reduced-density amorphous InGaZnO<sub>4</sub> (ρ = 5.53 g cm⁻³), O atom (bonded to 2 In and 2 Ga; 3.02 Å from the defect) at an O vacancy (charge 0; the missing O was bonded to 1 In and 2 Ga; nearest metals Ga at 1.5 Å, In at 1.7 Å, Ga at 2.5 Å, Zn at 3.3 Å and In at 3.4 Å) by LAK on r²SCAN geometries (remark: such values missed their lab check; a learned potential made the glass) -> quadrupole coupling C_Q of ¹⁷O -1.44 MHz
gaseous Al(NEt2)2, name: bis(diethylamido)aluminium by ωB97M-V without VV10//ωB97X-D3(BJ) (remark: not checked against measurements) -> mean static electronic polarizability 23.1 Å³
Al(CH<sub>3</sub>)ClF/Al<sub>3</sub>Ti(110) (Al-terminated) by rev-vdW-DF2 (remark: this method missed its lab check) -> adsorption energy (negative if bound) -1.80 eV, formation energy (against Al(s), CH4(g), HCl(g), HF(g) and H2(g)) -3.60 eV
clean amorphous HfO<sub>2</sub> surface, reaction Hf* + NbF5(g) → [1 Nb in Hf's place, with 1 F adsorbed]* + HfF4(g) at a top Hf atom (originally bonded to 5 O), 1.19 nm² cell by RPBE//r²SCAN+rVV10 (remark: not checked against measurements; one patch of a glass that a learned potential made) -> reaction energy of the conversion -1.05 eV
HCl adsorbate on a dried a-SiO<sub>2</sub> slab with strained, exposed Si and 1.4 free OH groups/nm², coverage 0.69 per nm², intact by RPA+rSE@PBEsol//r²SCAN+rVV10 (remark: not checked against measurements; one small patch, and a learned potential made the glass; the surface is metastable, as it has a lower form) -> adsorption energy (negative if bound) -0.44 eV
pristine Ru(0001), band of the symmetric Ru-O stretch of O bonded to three Ru (one mode per cell) at the reacting site after the step MoO2Cl2 → MoOCl2* + O*, 1.0 nm² cell by GGA-PBEsol (remark: the product may have lower forms) -> mean length of the stretching bonds 1.979 Å
amorphous Ta<sub>2</sub>O<sub>5</sub> with 4.7 OH/nm², H2 adsorbed on a full inhibitor layer of acetic acid (bound by AcOH + OH* → C2H3O2* + H2O; 3.9 per nm²), 1.27 nm² cell by rev-vdW-DF2//r²SCAN+rVV10 (remark: r2SCAN+rVV10 missed its lab check on layers' densities and losses; one patch of a glass that a learned potential made; the reference surface relaxed to a lower form; the slab has a lower form) -> molecular adsorption energy (negative if bound) -0.09 eV
the reaction Mo(CO)* → Mo* + CO* on Mo(321) by RPBE//rev-vdW-DF2 (remark: this method puts whole depositions too far uphill) -> reaction energy (each species adsorbed separately) 0.07 eV
bare, unpassivated (110) RuAl, In atom (in ClIn; bonded to Cl, and to 2 Ru of the surface) of reacted InCl3 (split into ClIn (on Ru) and 2 × Cl (on Al and Ru)), coverage 1.00 per nm² by r²SCAN on r²SCAN+rVV10 geometries (remark: other products may be lower) -> Bader charge of In (ground state) 0.61 e, Bader charge of In (with the core hole, counting its charge) 0.73 e, adsorbate's gain of Bader electrons with the core hole (which overstates the charge transfer) 0.88
the gas-phase dissociative ionization e⁻ + InMe2(SiMe3) → InMe2 + SiMe3⁺ + 2 e⁻ by B2GP-PLYP-D3(BJ)//ωB97X-D3(BJ) (remark: not checked against measurements) -> thermochemical threshold energy at 0 K 8.82 eV
Br-covered Si(001)-2×1, reaction H(g) + Br* → HBr(g) (abstraction by a radical) at a surface Si atom, 2.36 nm² cell by rev-vdW-DF2//r²SCAN+rVV10 (remark: not checked against measurements) -> adsorption energy before reaction (negative if bound) -0.09 eV, reaction energy (from the separated reactants to the separated products) -0.50 eV, reaction energy (from the separated reactants to the adsorbed products, before desorption) -0.78 eV, desorption energy of the gaseous product 0.28 eV
cyclo[CH2CH2CH2CH2CHCH] adsorbed on Co(0001) by rev-vdW-DF2 (remark: this method missed its lab check on binding energies) -> harmonic free energy of adsorption at 10 Pa (200 °C) 0.18 eV, harmonic free energy of adsorption at 10 Pa (300 °C) 0.45 eV, harmonic free energy of adsorption at 10 Pa (400 °C) 0.72 eV